Calculated properties

- Hf2Si (dihafnium silicide) [I4/mcm, no. 140], -1.2% biaxial strain in the (001) plane: BEEF-vdW lowest zone-centre optic mode frequency (negative when imaginary) 110.7 1/cm
- Ni2SrSi [Pmmn, no. 59]: hybrid DFT (HSE06) lowest zone-centre optic mode frequency (negative when imaginary) 70.60 1/cm
- wurtzite-stannite CdCu2SiS4, -1.5% uniaxial strain along [010]: DFT (r2SCAN) lowest zone-centre optic mode frequency (negative when imaginary) 50.52 1/cm, average high-frequency dielectric constant 6.754, direction-averaged n(0) 2.599
- LiAu5 [P4/mmm, no. 123]: MACE-MPA-0 (machine-learned potential) lowest zone-centre optic mode frequency (negative when imaginary) 32.14 1/cm
- Mn4Co3Fe [Im-3m, no. 229]: MEAM (force field) lowest zone-centre optic mode frequency (negative when imaginary) -58.81 1/cm
- T′-lanthanum cuprate, +2% biaxial strain in the (110) plane: DFT (r2SCAN) lowest zone-centre optic mode frequency (negative when imaginary) 111.0 1/cm
- GaIn4P2As3 [Imm2]: DFT-PBEsol lowest zone-centre optic mode frequency (negative when imaginary) 43.14 1/cm
- orthorhombic lanthanum gallate, +0.75% biaxial strain in the (001) plane: DFT-PBEsol lowest zone-centre optic mode frequency (negative when imaginary) 80.00 1/cm, average high-frequency dielectric constant 5.077, direction-averaged n(0) 2.253
- MgCu2SiTe4 [I-42m, no. 121]: PET-OMat-S (machine-learned potential) lowest zone-centre optic mode frequency (negative when imaginary) 46.69 1/cm, lattice thermal conductivity (κxx + κyy + κzz)/3 at 300 K 4.067 W/(m·K), 300 K lattice thermal conductivity (LTC) transverse to the c axis 4.396 W/(m·K), c-axis κ_lat at 300 K 3.410 W/(m·K), directionally averaged lattice thermal conductivity at 300 K without isotope scattering 4.136 W/(m·K)
- Pd8V3Nb [C2/m, no. 12], on the lattice of Ta3NbPd8: DFT-PBEsol (remark: doubtful) lowest zone-centre optic mode frequency (negative when imaginary) 89.13 1/cm
- Co3N (tricobalt nitride) [P6_322, no. 182], -1.5% biaxial strain in the (11-20) plane: PET-OMat-S (machine-learned potential) lowest zone-centre optic mode frequency (negative when imaginary) 141.1 1/cm
- tetragonal tungsten trioxide [P4/ncc, no. 130], +1.5% uniaxial strain along [110]: DFT (r2SCAN) lowest zone-centre optic mode frequency (negative when imaginary) -200.0 1/cm
- r-boron nitride [R3m, no. 160], +2% uniaxial strain along [11-20]: rev-vdW-DF2 lowest zone-centre optic mode frequency (negative when imaginary) 742.8 1/cm, lattice thermal conductivity (κxx + κyy + κzz)/3 at 300 K 328.4 W/(m·K), 300 K lattice thermal conductivity (LTC) transverse to the c axis 487.5 W/(m·K), directionally averaged lattice thermal conductivity at 300 K without isotope scattering 380.4 W/(m·K); vs measured: unstrained BN (hexagonal): thermal conductivity 0.62 W/(cm K) (in the basal plane, 293 K, pyrolytic (CVD), turbostratic); unstrained BN (phase not stated): thermal conductivity 60 W/(m K) (ceramic, 298 to 373 K)
- PbGe5Si2 [P3m1, no. 156]: DFT (r2SCAN) (remark: metallic, and in good metals electrons carry most of the heat; the lattice part leaves out scattering by electrons, so may be too high) lowest zone-centre optic mode frequency (negative when imaginary) 33.16 1/cm, lattice thermal conductivity (κxx + κyy + κzz)/3 at 300 K 8.389 W/(m·K), 300 K lattice thermal conductivity (LTC) transverse to the c axis 11.10 W/(m·K), c-axis κ_lat at 300 K 2.958 W/(m·K), directionally averaged lattice thermal conductivity at 300 K without isotope scattering 9.321 W/(m·K)
- TlKTeSe4 [Cm, no. 8], +2.4% biaxial strain in the (001) plane, other dimensions held: DFT (r2SCAN) lowest zone-centre optic mode frequency (negative when imaginary) 24.05 1/cm
- Ir4CuAl3 [P4/mmm]: DFT-PBEsol lowest zone-centre optic mode frequency (negative when imaginary) 76.60 1/cm, e-ph resistivity at 300 K (I ∥ ab) 6.859 μΩ cm, ρph(300 K) along c 13.93 μΩ cm, electron-phonon coupling strength λ 0.256, mean free path of electrons at 300 K 26.00 nm
- GaPd [Pnma, no. 62]: DFT (r2SCAN) (remark: doubtful: it relaxed to a cell whose proportions differ from the given one's by over 8%) lowest zone-centre optic mode frequency (negative when imaginary) 78.15 1/cm
- InSbO4 (indium antimonate) [Cmcm, no. 63]: hybrid DFT (HSE06) lowest zone-centre optic mode frequency (negative when imaginary) 98.11 1/cm
- MgHg2BeTe4 [I-4, no. 82]: MACE-MPA-0 (machine-learned potential) lowest zone-centre optic mode frequency (negative when imaginary) 30.67 1/cm
- FeLaBa2O6 [Fm-3m, no. 225]: hybrid DFT (HSE06) (remark: not the ground state) lowest zone-centre optic mode frequency (negative when imaginary) 44.30 1/cm
- Co3Ga2Al [P4/mmm]: DFT-PBEsol lowest zone-centre optic mode frequency (negative when imaginary) 135.0 1/cm
- ordered Cd0.25Hg0.75Te [R3m, no. 160], at 1.5 GPa: Stillinger-Weber (force field) lowest zone-centre optic mode frequency (negative when imaginary) 27.25 1/cm
- Al2PSb [P3m1], +3% biaxial strain in the (0001) plane: PET-OMAD-S (machine-learned potential) lowest zone-centre optic mode frequency (negative when imaginary) 69.11 1/cm
- CsRbSn2O3 [R-3m], -0.8% biaxial strain in the (10-10) plane: DFT (r2SCAN) lowest zone-centre optic mode frequency (negative when imaginary) 50.91 1/cm
- GaCo2Zn [Fm-3m, no. 225]: AM05 lowest zone-centre optic mode frequency (negative when imaginary) 222.7 1/cm
- GaIn3PSb3 [R3m, no. 160]: DFT-PBEsol lowest zone-centre optic mode frequency (negative when imaginary) 27.91 1/cm
- Ag2Rb2SeTe [P-6m2, no. 187], -3% biaxial strain in the (10-10) plane, other dimensions held: PET-MAD-S 1.6 (machine-learned potential) lowest zone-centre optic mode frequency (negative when imaginary) 43.69 1/cm
- CuAlSTe [Cc], +3% biaxial strain in the (001) plane: DFT-PBEsol lowest zone-centre optic mode frequency (negative when imaginary) 67.51 1/cm
- MnB (manganese monoboride) [Cmcm, no. 63]: DFT-PBEsol lowest zone-centre optic mode frequency (negative when imaginary) 261.0 1/cm
- CuMoNbTi [F-43m, no. 216], -1% biaxial strain in the (001) plane: hybrid DFT (HSE06) lowest zone-centre optic mode frequency (negative when imaginary) 172.1 1/cm
- Ag8CuCo [Cmmm, no. 65], on the lattice of CoCuPt8: DFT-PBEsol lowest zone-centre optic mode frequency (negative when imaginary) 87.39 1/cm
- Zr2NiSi2 [P4/mbm]: PET-OMat-S (machine-learned potential) lowest zone-centre optic mode frequency (negative when imaginary) 92.88 1/cm